Simulation summary

Ba16Ti7SiSe32 (Cm, #8); HSEsol; calculated fundamental gap including spin–orbit effects: 2.70 eV; calculated density: 4.99 g cm⁻³; energy above the convex hull of competing phases: -1 meV per atom
Ag24SbP7Se32 (Cm, #8); r²SCANh; calculated fundamental gap including spin–orbit effects: 1.33 eV; calculated density: 5.69 g cm⁻³; energy above the convex hull of competing phases: 1 meV per atom
Ca4ZrTi3Ge4O20 (P-1); HSE; calculated fundamental gap including spin–orbit effects: 4.64 eV
LiY18Cu5Si6S42 (R3); r²SCANh; calculated fundamental gap including spin–orbit effects: 2.77 eV; calculated density: 3.95 g cm⁻³; energy above the convex hull of competing phases: 6 meV per atom
Cu16Zn7BeGe8S32 (P-42m); r²SCANh; calculated fundamental gap including spin–orbit effects: 1.52 eV; calculated density: 4.37 g cm⁻³; energy above the convex hull of competing phases: 6 meV per atom
LuSc16In15O48 (R3, #146); r²SCANh; calculated fundamental gap including spin–orbit effects: 4.84 eV; calculated density: 5.78 g cm⁻³; energy above the convex hull of competing phases: 37 meV per atom
LiAg7Al8O16 (P1, #1); r²SCANh; calculated fundamental gap including spin–orbit effects: 2.25 eV; calculated density: 5.15 g cm⁻³; energy above the convex hull of competing phases: 74 meV per atom
BeGeAs2 (I-42d, #122), temperature: 300, carriers: electrons, doping: 19; r²SCAN's bands with HSE06's correction to the gap (with spin-orbit coupling); calculated fundamental gap including spin–orbit effects: 1.20 eV
MgZn7Ga16Ge8N32 (I-42m); r²SCANh; calculated fundamental gap including spin–orbit effects: 2.94 eV; calculated density: 6.04 g cm⁻³; energy above the convex hull of competing phases: 10 meV per atom
HgZnB4C16N16 (P-3m1, #164); HSE06+D3; calculated fundamental gap including spin–orbit effects: 6.30 eV; calculated density: 1.99 g cm⁻³; energy above the convex hull of competing phases: 651 meV per atom
Ba15SrHf4Ti12O48 (R3m); HSE; calculated fundamental gap including spin–orbit effects: 4.27 eV; calculated density: 6.57 g cm⁻³; energy above the convex hull of competing phases: 3 meV per atom
Zr8O8TeSe7 (R3, #146); r²SCANh; calculated fundamental gap including spin–orbit effects: 2.59 eV; calculated density: 6.33 g cm⁻³; energy above the convex hull of competing phases: 69 meV per atom
Ag16ScGa7B8Se32 (I-4, #82); HSE; calculated fundamental gap including spin–orbit effects: 1.93 eV; calculated density: 5.68 g cm⁻³; energy above the convex hull of competing phases: 34 meV per atom
SrTi8Sn15O32 (Cm, #8); r²SCANh; calculated fundamental gap including spin–orbit effects: 1.80 eV; calculated density: 5.37 g cm⁻³; energy above the convex hull of competing phases: 51 meV per atom
Ba4ZrTi3O12 (I4mm, #107); HSE; calculated fundamental gap including spin–orbit effects: 3.58 eV; calculated density: 6.12 g cm⁻³; energy above the convex hull of competing phases: 7 meV per atom
Zn8Ge4Si4P15N (P1, #1); r²SCANh; calculated fundamental gap including spin–orbit effects: 1.82 eV; calculated density: 3.90 g cm⁻³; energy above the convex hull of competing phases: 66 meV per atom
Sb24BAs7S48 (Cm, #8); HSE; calculated fundamental gap including spin–orbit effects: 1.58 eV
Bi8Cd16Sb7AsO48 (R3, #146); r²SCANh; calculated fundamental gap including spin–orbit effects: 3.03 eV; calculated density: 7.90 g cm⁻³
BaHg3Cd8S12 (P1, #1); HSEsol; calculated fundamental gap including spin–orbit effects: 1.63 eV; calculated density: 5.43 g cm⁻³; energy above the convex hull of competing phases: 54 meV per atom
BaMg8Cd23Se32 (P-42m, #111); HSEsol; calculated fundamental gap including spin–orbit effects: 1.83 eV; calculated density: 5.06 g cm⁻³; energy above the convex hull of competing phases: 30 meV per atom
Zn7PbSi8Sb4As12 (P1, #1); r²SCANh; calculated fundamental gap including spin–orbit effects: 0.62 eV; calculated density: 5.06 g cm⁻³; energy above the convex hull of competing phases: 91 meV per atom
In8AsP7 (F-43m); HSE; calculated fundamental gap including spin–orbit effects: 1.16 eV; calculated density: 4.82 g cm⁻³; energy above the convex hull of competing phases: 4 meV per atom
GeV16Si7O56 (R-3); HSE; calculated fundamental gap including spin–orbit effects: 3.81 eV
ordered Mg0.125Cd0.875Te (F-43m, #216); HSE; calculated fundamental gap including spin–orbit effects: 1.46 eV
Al32BiSb15P16 (I-4, #82); HSEsol; calculated fundamental gap including spin–orbit effects: 1.54 eV; calculated density: 3.65 g cm⁻³; energy above the convex hull of competing phases: 36 meV per atom
Lu15InV16O64 (I-4m2, #119); HSE; calculated fundamental gap including spin–orbit effects: 4.49 eV
CaMg8Cd4Zn3S16 (I-4m2, #119); r²SCANh; calculated fundamental gap including spin–orbit effects: 3.54 eV; calculated density: 3.14 g cm⁻³; energy above the convex hull of competing phases: 53 meV per atom
In3GaAl8Sb12 (P1); HSEsol; calculated fundamental gap including spin–orbit effects: 1.29 eV; calculated density: 4.85 g cm⁻³; energy above the convex hull of competing phases: 4 meV per atom
KAg7Mg16Al8Te32 (I-42m, #121); HSEsol; calculated fundamental gap including spin–orbit effects: 2.38 eV; calculated density: 4.46 g cm⁻³; energy above the convex hull of competing phases: 20 meV per atom
YZn8In7Al8O32 (C2/m, #12); r²SCANh; calculated fundamental gap including spin–orbit effects: 3.31 eV; calculated density: 5.52 g cm⁻³; energy above the convex hull of competing phases: 96 meV per atom
LaSc15W16N48 (R3, #146); r²SCANh; calculated fundamental gap including spin–orbit effects: 2.22 eV; calculated density: 7.92 g cm⁻³; energy above the convex hull of competing phases: 71 meV per atom
Mg16Nb31SbO96 (P1, #1); HSE; calculated fundamental gap including spin–orbit effects: 4.69 eV